DFT results

With r2SCAN, we obtain for MnCoLi2 (P4/mmm) (remark: doubtful; without LO-TO splitting) a highest zone-center phonon of 464 cm⁻¹.